Calculated properties

[HSE06@PBE] ordered ZnS0.5Se0.5(11-20) surface [#156], 5.8 Å film: E_vac − E_VBM = 6.77 eV
[PBE0@PBE] tetragonal silicon(IV) sulfide(110) surface [#122], 9.5 Å film: electron affinity (EA) = 3.61 eV
[DFT-PBE] W, (111) film, about 7 Å thick, with Nb for the outermost W: mean nearest-neighbour distance = 2.661 Å, height difference Δz between the highest and lowest atoms = 6.236 Å, distance from a substituent to the closest unsubstituted atom of the slab = 2.678 Å
[DFT-PBEsol] ZrO2 (zirconium(IV) oxide) [#29], (100) surface plane, 10.6 Å film: E_vac − E_VBM = 7.13 eV
[DFT-PBE] PtCoOSe [R3m], (11-20) surface, 6.1 Å film: WF = 4.79 eV
[DFT-r2SCAN] ordered Ge0.25Si0.75(010) surface [#26], 20.1 Å film, hydrogen-capped: theoretical band-gap energy = 0.77 eV
[DFT-PBE] IrTiO4(100) surface [#65], 9.6 Å film: WF = 5.81 eV
[DFT (LDA)] ScInN2 [R-3m], neutral N vacancy, under +1.6% of biaxial strain in the (0001) plane ({111} on the underlying cubic axes), 28-atom cell: theoretical largest energy gap near the Fermi level = 1.470 eV, theoretical electronic gap between occupied and empty levels = 0.000 eV
[DFT-PBEsol] ordered CdSe0.75S0.25 [#215], neutral Cd vacancy, 32-atom cell, from the pure elements: defect formation enthalpy ΔH_f = 3.42 eV
[DFT-PBE] Ga4AlSb5 [Imm2]: lowest optical-branch frequency at the BZ center (negative for an imaginary mode) = 31.89 cm⁻¹
[DFT-PBEsol] ordered Zr0.25Ti0.75O2 [#8], neutral interstitial Li atom, 36-atom cell: largest displacement magnitude among host-lattice atoms = 0.082 Å
[PBE0] ordered Mg0.8Cd0.2Se [#8], neutral Se vacancy (site 1 of 5), 30-atom cell: theoretical largest energy gap near the Fermi level = 3.214 eV, theoretical electronic gap between occupied and empty levels = 3.214 eV
[DFT-HSE06] ScGe2SbS5 [P3m1], sheet, 1 layer (remark: doubtful): theoretical band-gap energy = 1.17 eV
[HSE06@PBE] thortveitite-type indium pyrosilicate(110) surface, 5.1 Å film: theoretical lowest direct bandgap = 4.246 eV
[SevenNet-0 (machine-learned potential)] GeSb2Se2Te2 [#160], neutral Te vacancy (6-fold site), 28-atom cell, from the pure elements (remark: doubtful: it includes the strain energy of another functional's geometry): defect formation enthalpy ΔH_f = 1.27 eV
[PET-OMat-S+D3(BJ) (machine-learned potential)] ordered Mg0.5Hg0.5Se0.75S0.25 [#42]: G_VRH = 13.79 GPa, Hill-averaged Young's modulus = 37.90 GPa, highest Γ-point phonon frequency of the simulation cell = 342.2 cm⁻¹, alloy formation enthalpy from the P-4m2 parent compounds MgHgS2 and MgHgSe2 = 2.220 meV per atom, ν_H = 0.375, polycrystalline P-wave velocity = 3.506 km s⁻¹
[SevenNet-l3i5+D3(BJ) (machine-learned potential)] ordered HfSe1.5S0.5 [#164]: bulk modulus B_0 = 38 GPa
[PET-OMAD-S+D3(BJ) (machine-learned potential)] ordered In0.5Ga0.5Se [#160]: stiffness matrix element C44 = 15.05 GPa, ν_H = 0.264
[DFT-PBEsol] AgCuLiTeS3I [#1]: formation energy per atom = -0.35 eV per atom
[PET-OMat-S (machine-learned potential)] WS2 (tungsten(IV) sulfide), neutral S vacancy in a sheet, 36-atom cell, S-rich: defect formation enthalpy ΔH_f = 3.03 eV
[revPBE] ZnZrO3 (zinc zirconate) [#161], (11-20) surface plane, 10.6 Å film: electron affinity (EA) = 2.97 eV
[PBE+D3(BJ)] TaSe2 (tantalum(IV) selenide) [#194], atomically thin sheet, 2 layers: mean nearest-neighbour distance = 2.597 Å, height difference Δz between the highest and lowest atoms = 9.732 Å, mean spacing of neighbouring layers = 6.362 Å
[DFT-PBE] ordered Hf0.5Ti0.5VO4 [#6]: average nearest-neighbor distance around Ti (CN = 5) = 1.930 Å, average nearest-neighbor distance around Hf (CN = 5) = 2.025 Å
[HSE06@PBE] ordered HfSn0.5Si0.5O4 [#119], neutral Hf vacancy (8-fold site), 24-atom cell (remark: doubtful): theoretical largest energy gap near the Fermi level = 3.050 eV